Computed values

- CaIrSn(100) surface (P4/nmm), t$_{film}$ = 8.8 Å: r2SCAN ⟨d$_{NN}$⟩ 2.713 Å, slab thickness between the outermost nuclei 7.273 Å, shortest interatomic distance d$_{min}$ 2.615 Å
- BaIrPdO$_6$(11$\bar{2}$0) surface (P312), t$_{film}$ = 5.2 Å: PBEsol ⟨d$_{NN}$⟩ 1.893 Å, slab thickness between the outermost nuclei 6.078 Å, shortest interatomic distance d$_{min}$ 1.714 Å
- Y$_2$ScIn$_2$(100) surface (P4/mbm), t$_{film}$ = 11.7 Å: r2SCAN ⟨d$_{NN}$⟩ 3.030 Å, slab thickness between the outermost nuclei 10.23 Å, shortest interatomic distance d$_{min}$ 2.868 Å
- SrCuP(11$\bar{2}$0) surface (P$\bar{6}$m2), t$_{film}$ = 10.1 Å: r2SCAN ⟨d$_{NN}$⟩ 2.510 Å, slab thickness between the outermost nuclei 8.347 Å, shortest interatomic distance d$_{min}$ 2.215 Å
- ZrRhAs(10$\bar{1}$0) surface (P$\bar{6}$2m), t$_{film}$ = 22.9 Å: PBEsol (remark: doubtful: the cell's symmetry or starting geometry may have kept it from a lower structure) ⟨d$_{NN}$⟩ 2.571 Å, slab thickness between the outermost nuclei 21.54 Å, shortest interatomic distance d$_{min}$ 2.471 Å
- WPt5 (Cmmm), (100) surface, 5.8 Å film: r2SCAN ⟨d$_{NN}$⟩ 2.666 Å, slab thickness between the outermost nuclei 4.022 Å, shortest interatomic distance d$_{min}$ 2.631 Å
- BeTl$_2$SiTe$_4$, (100)-cut slab, roughly 8 angstroms thick, using the ordered phase's crystallographic axes, outermost tellurium atoms replaced by sulfur: PBEsol ⟨d$_{NN}$⟩ 2.523 Å, z$_{max}$ − z$_{min}$ of the atomic positions 6.172 Å, nearest-neighbor distance between a substituted site and the rest of the film 2.129 Å
- KTlCdSnTe4 (I222), (001) surface, 12.7 Å film: HSE06 ⟨d$_{NN}$⟩ 2.987 Å, slab thickness between the outermost nuclei 11.80 Å, shortest interatomic distance d$_{min}$ 2.749 Å
- Ca$_2$PdAu, (010)-cut slab, roughly 9 angstroms thick, using the ordered phase's crystallographic axes, outermost gold atoms replaced by copper: PBEsol ⟨d$_{NN}$⟩ 2.753 Å, z$_{max}$ − z$_{min}$ of the atomic positions 6.669 Å, nearest-neighbor distance between a substituted site and the rest of the film 2.552 Å
- WFePt$_2$(110) surface (P4/mmm), t$_{film}$ = 3.8 Å: r2SCAN ⟨d$_{NN}$⟩ 2.584 Å, slab thickness between the outermost nuclei 1.903 Å, shortest interatomic distance d$_{min}$ 2.530 Å
- Au1 Ba2 N1 (R3m), (11-20) surface, film thickness 7.9 Å: r2SCAN ⟨d$_{NN}$⟩ 2.621 Å, slab thickness between the outermost nuclei 6.571 Å, shortest interatomic distance d$_{min}$ 2.502 Å
- HfIrCoIn(110) surface (F$\bar{4}$3m), t$_{film}$ = 4.5 Å: PBEsol ⟨d$_{NN}$⟩ 2.495 Å, slab thickness between the outermost nuclei 2.821 Å, shortest interatomic distance d$_{min}$ 2.378 Å